DFT results

At the HISS level, one F atom replacing one O atom in amorphous In-Ga-Zn oxide (In:Ga:Zn atomic ratio 3:1:2) (first shell of the O site before the defect is introduced: Ga at 1.80 Å, In at 2.07 and 2.24 Å) (remark: a learned potential made the glass; not checked against measurements; one site in one model) shows a Fermi level, counted upwards from the conduction band minimum, at which the ion takes two electrons and parts into a neutral O vacancy and a distant ion (charge +1) of 0.09 eV.

According to rev-vdW-DF2, the splitting of surface-bound Si₂H₆ into adsorbed SiH₃SiH₂ and one hydrogen adatom on the silicon-terminated (110) face of Mo₃Si precovered with 7.4 bromine atoms per square nanometer (supercell area of 1.35 nm²) (remark: this method missed its lab check on clean surfaces' barriers; the layer rearranges into a higher form than its reference, and a lower one may exist; an adsorbed state may be short-lived) has a reverse activation barrier from the separately adsorbed products of 0.72 eV.

At the transition-state theory on r²SCAN+rVV10 level, the reaction Si-O + NH3 → Si-NH2 + H-O of one molecule with one Si-O bond in La₂Si₂O₇ (amorphous) (one typical bond, r(Si–O) = 1.71 Å, CN(attacked Si) = 4 O, CN(leaving O) = 2 Si + 1 La, θ at O = 88°, 127° relative to the bond) (remark: not checked against measurements; a learned potential made the glass; other bonds change too; the highest of 2 saddles; includes the molecule's move from another atom, where it may react more easily; rough, as the saddle's unstable mode wasn't resolved; a higher saddle may lie on the way; no tunnelling or back reaction) shows a log10 of the prefactor in s⁻¹ (including the zero-point term, 25 °C) of 14.3, a log10 of the prefactor in s⁻¹ (including the zero-point term, 400 °C) of 13.8 and a log10 of the prefactor in s⁻¹ (including the zero-point term, 900 °C) of 13.8.

At the PBEsol on r²SCAN geometries level, V in solid solution in hexagonal titanium diboride in P6/mmm (chemical potentials bounded by the elemental phases or spontaneous vacancy formation, competing compounds not considered) (remark: the same calculation in r2SCAN missed its lab check; may not be converged with the cell's size; this route is in doubt) shows an equilibrium activation energy of diffusion by Ti vacancies, from its most stable site (Ti-rich) of 11.72 eV and an equilibrium activation energy of diffusion by Ti vacancies, from its most stable site (B-rich) of 8.33 eV.

At the B3LYP-D4/C-PCM with no outer waters level, aqueous [V(C6H5O7)(H2O)3] (octahedral, triplet, ligand bound by 1 alcohol O and 2 carboxyl O, protonated at carboxyl O; ligand, in any protonation state: citrate) shows a bond length from V to the ligand's alcohol O of 1.865 Å, a shortest bond length from V to the ligand's carboxyl O of 1.973 Å, a longest bond length from V to the ligand's carboxyl O of 2.017 Å, a shortest bond length from V to water of 2.077 Å and a longest bond length from V to water of 2.131 Å.

At the LAK ΔSCF on r²SCAN geometries level, a Ga atom (neighbours O at 1.87, 1.88, 2.12 and 2.16 Å; H at 1.59 Å; nearest metal Zn at 3.00 Å; 1.59 Å from the defect) at an O vacancy holding one H (charge +1; as H on metal; the missing O was bonded to 1 In and 2 Ga; nearest metals Ga at 1.8 Å, In at 2.3 Å, Zn at 2.8 Å, Zn at 2.8 Å and Zn at 3.1 Å) in amorphous In-Ga-Zn oxide (In:Ga:Zn = 1:2:1) (remark: not checked against measurements; a learned potential made the glass; without the cell's charged background, about 0.2 eV higher per unit of positive charge) shows a core-level Ga 2p binding-energy shift (relative to its element's mean in the defect-free film) of 0.00 eV.

According to r²SCAN, B on Al's site next to Be on Al's site in wurtzite AlN in P63mc (charge 0, C1 symmetry, atom: the defect's Be, with 3 N as neighbours) has a single-atom (Einstein) wavenumber (stiffest axis, with all other atoms held) of 673 cm-1, a single-atom (Einstein) wavenumber (middle axis, with all other atoms held) of 661 cm-1 and a single-atom (Einstein) wavenumber (softest axis, with all other atoms held) of 509 cm-1.

At the HSE level, a vanadium substitutional on In in cubic diindium trioxide (charge 0, spin 1, on the In site with 6 O at a mean 2.19 Å, about C2 symmetry, nucleus: In with 6 O at 2.12 to 2.25 Å, 3.82 Å from the atom with the most spin, mean of 2 alike) (remark: rough, as it's sensitive to the k-mesh; the isotropic part lacks core polarization) shows an isotropic ¹¹⁵In hyperfine coupling a of 3.18 MHz and an axial ¹¹⁵In hyperfine coupling b (A∥ = a + 2b) of 0.35 MHz.